DFT results

Task: estimate the r2SCAN+rVV10 result for Al3Hf2 in Fdd2, #43.
Answer: mean atomic volume 17.8 A^3/atom